Simulation summary

1. MnDyO3 (P6_3cm): r2SCAN+U (remark: 4f levels left out; 4f moments left out) first-order pressure coefficient of the electronic gap 11.0 meV/GPa, theoretical dE_g/d ln V -1.82 eV, theoretical slope of the minimum direct gap vs. ln(V/V_0) -1.82 eV, volume dependence of the magnetic moment, ∂ln m/∂ln V 0.30, modulus of hydrostatic compression 166 GPa; vs expt.: MnDyO3 (orthorhombic distorted perovskite, Pnma): bulk modulus 192 GPa (powder, 298 K, Birch-Murnaghan fit, synchrotron high-pressure XRD)
2. C3H4N6O (P2_1/c): r2SCAN+rVV10 first-order pressure coefficient of the electronic gap -45.1 meV/GPa, theoretical dE_g/d ln V 0.70 eV, theoretical slope of the minimum direct gap vs. ln(V/V_0) 0.55 eV, modulus of hydrostatic compression 15.5 GPa
3. MnFe3P4O16 (Pm): r2SCAN+U first-order pressure coefficient of the electronic gap -12.3 meV/GPa, theoretical dE_g/d ln V 0.74 eV, theoretical slope of the minimum direct gap vs. ln(V/V_0) 0.74 eV, volume dependence of the magnetic moment, ∂ln m/∂ln V 0.06, modulus of hydrostatic compression 59.8 GPa
4. ordered Ba0.75Ca0.25Te (Cmmm): r2SCAN+rVV10 first-order pressure coefficient of the electronic gap -66.2 meV/GPa, theoretical dE_g/d ln V 2.26 eV, theoretical slope of the minimum direct gap vs. ln(V/V_0) 2.25 eV, modulus of hydrostatic compression 34.2 GPa
5. Ta3WP6O24 (R3): r2SCAN+U first-order pressure coefficient of the electronic gap 19.8 meV/GPa, theoretical dE_g/d ln V -1.26 eV, theoretical slope of the minimum direct gap vs. ln(V/V_0) -1.19 eV, volume dependence of the magnetic moment, ∂ln m/∂ln V -0.01, modulus of hydrostatic compression 63.4 GPa
6. InSe3 (P1): r2SCAN+rVV10 first-order pressure coefficient of the electronic gap 48.0 meV/GPa, theoretical dE_g/d ln V -1.00 eV, theoretical slope of the minimum direct gap vs. ln(V/V_0) -1.07 eV, modulus of hydrostatic compression 20.8 GPa
7. MnK2H9 (P-62m): r2SCAN first-order pressure coefficient of the electronic gap 17.8 meV/GPa, theoretical dE_g/d ln V -0.37 eV, theoretical slope of the minimum direct gap vs. ln(V/V_0) -0.86 eV, modulus of hydrostatic compression 20.9 GPa
8. InNa5S4 (P2_1/m): r2SCAN first-order pressure coefficient of the electronic gap 18.6 meV/GPa, theoretical dE_g/d ln V -0.47 eV, theoretical slope of the minimum direct gap vs. ln(V/V_0) -0.47 eV, modulus of hydrostatic compression 25.5 GPa
9. C4H8CuN4O8 (C2/c): r2SCAN+rVV10 first-order pressure coefficient of the electronic gap 87.6 meV/GPa, theoretical dE_g/d ln V -2.29 eV, theoretical slope of the minimum direct gap vs. ln(V/V_0) -2.34 eV, modulus of hydrostatic compression 26.1 GPa
10. Mo2WTe2Se4 (P3m1): r2SCAN+rVV10 first-order pressure coefficient of the electronic gap 19.2 meV/GPa, theoretical dE_g/d ln V -0.64 eV, theoretical slope of the minimum direct gap vs. ln(V/V_0) -1.89 eV, modulus of hydrostatic compression 33.5 GPa
11. Ca2Ga2SiO8H2 (I-42m): r2SCAN first-order pressure coefficient of the electronic gap 33.8 meV/GPa, theoretical dE_g/d ln V -3.23 eV, theoretical slope of the minimum direct gap vs. ln(V/V_0) -3.25 eV, modulus of hydrostatic compression 95.8 GPa
12. Ni2CrO5B ludwigite: r2SCAN+U first-order pressure coefficient of the electronic gap 1.6 meV/GPa, theoretical dE_g/d ln V -0.31 eV, theoretical slope of the minimum direct gap vs. ln(V/V_0) -1.53 eV, volume dependence of the magnetic moment, ∂ln m/∂ln V 0.11, modulus of hydrostatic compression 197 GPa